Computed values

r2SCAN-L gives VMo₃B₄ (vanadium molybdenum boride) (Cmc2₁, no. 36) (Cmc21 order with 50% unlike pairs) a DOS within ~0.4 eV of EF of 0.529 states/eV per atom.

HSE predicts that Cl₂HK (R3̄m, no. 166) has a computed band gap of 6.8 eV.

PET-OMat-S (machine-learned potential) predicts that the Zr-V compound Zr₄V₅ (I4/mmm, no. 139) has a VRH shear modulus G of 14.52 GPa, a VRH-averaged elastic modulus E of 41.66 GPa, a second-order elastic constant C11 of 136.0 GPa, a second-order elastic constant C12 of 86.30 GPa, a second-order elastic constant C13 of 87.29 GPa and a second-order elastic constant C33 of 161.7 GPa.

PET-OMat-S (machine-learned potential) predicts that HfPdAu (I4mm) (on the lattice of HfPdCu) has a K0 of 252 GPa.